At the PET-OMat-S (machine-learned potential) level, a (1 0 0)-oriented surface of La2Sc2Ge2N (space group I4/mmm) (thickness t = 8.7 Å) shows an E_surf of 1.06 J/m^2. At the HISS level, Y_Bi in rhombohedral BiAlO3 (space group R3c) (doped with 12.5% yttrium) shows a calculated maximum gap around the Fermi energy of 4.941 eV and a calculated energy of the lowest unoccupied state relative to the highest occupied state of 4.941 eV. According to PBEsol, a neutral Pd vacancy (site 3 of 3) in Ba2SrPd4Sn3 (space group P-4m2) (30-atom cell) has a density of states N(E) averaged over approximately EF ± 0.4 eV of 0.657 states/eV per atom. At the WC level, a (0 1 0)-oriented surface of SrMg3SnN4 (space group Cm) (thickness t = 6.9 Å) shows an ionisation energy of 3.67 eV.